Calculated properties

Q: What does vdW-DF-cx give for a La atom occupying an Y lattice site in Y-Ir-Pt-Al compound Y2IrPt3Al4 [P-4m2] (1 in 8) (remark: doubtful: it includes the strain energy of another functional's geometry)?
A: The substitutional energy is 0.14 eV.